Ba2ScPd3Sb4 [P-4m2] by r2SCAN+rVV10 -> ratio of absorption cross-section to particle volume for a small sphere suspended in water at wavelengths of 400 to 700 nm 16 μm²/μm³, ratio of absorption cross-section to particle volume for a small sphere suspended in water at wavelengths of 700 to 1350 nm 9.7 μm²/μm³
C3 Hf4 Sb3 Ti2 [C2/c] by r²SCAN -> Drude plasma energy ħΩ_p 4.29 eV, vF,rms 4.93 ×10⁵ m/s, ρλ 13.7 ×10⁻¹⁶ Ω m², smallest principal plasma frequency 3.17 eV, ħω_p (max) 4.76 eV, ρ0λ along the best axis 11.2 ×10⁻¹⁶ Ω m²
La2RuPdC [P4/mmm] by r²SCAN -> Drude plasma energy ħΩ_p 4.53 eV, vF,rms 5.88 ×10⁵ m/s, ρλ 14.6 ×10⁻¹⁶ Ω m², smallest principal plasma frequency 3.43 eV, ħω_p (max) 6.17 eV, ρ0λ along the best axis 8.45 ×10⁻¹⁶ Ω m²
C11H12O4 [Cc] by r2SCAN+rVV10 -> energy offset between the first and second valence bands 0.00 eV
CrZrSnO6 (chromium zirconium tin oxide) [P42nm] by r2SCAN+U shifted to the HSE06 gap -> refractive index for 589 nm light polarised normal to the c axis 2.51, n (E ∥ c, λ = 589 nm) 2.46
Sc2CrC2 (scandium chromium carbide) [C2/m] by r²SCAN -> theoretical bandgap 0.0 eV
Ba2LaFe2O7 (barium lanthanum iron oxide) [I4/mmm] by r2SCAN+U -> cell volume per atom 14 Å3/atom
In2CrTiF8 (indium chromium titanium fluoride) [P-1] by r2SCAN+U+rVV10 -> mean atoms-in-molecules (AIM) basin volume for In 24.6 Å3, mean atoms-in-molecules (AIM) basin volume for Cr 7.5 Å3, mean atoms-in-molecules (AIM) basin volume for Ti 8.0 Å3, mean atoms-in-molecules (AIM) basin volume for F 13.4 Å3
K3Bi2PuS6 (potassium bismuth plutonium sulfide) [C2/m] by r2SCAN+rVV10 -> effective electron mass in the a direction 5.5 m_0, effective mass of electrons along the crystallographic b axis 22 m_0
Sr-Zn-Al compound Sr3Zn4Al4 [I-43m] by r²SCAN -> ⟨q_Bader⟩(Sr) 1.31 e, ⟨q_Bader⟩(Zn) -1.50 e, ⟨q_Bader⟩(Al) 0.52 e
Cs1 F6 I1 [R-3] by r2SCAN with spin–orbit coupling -> valence-band spin splitting Δv 0.00 meV, linear-in-k valence-band spin-splitting parameter 0.00 eV Å, magnitude of the conduction-band spin splitting 0.00 meV, CB spin-splitting coefficient α 0.00 eV Å
Na3ScPu2Te6 (sodium scandium plutonium telluride) [C2/m] by r2SCAN+rVV10 -> cell volume per atom 31 Å3/atom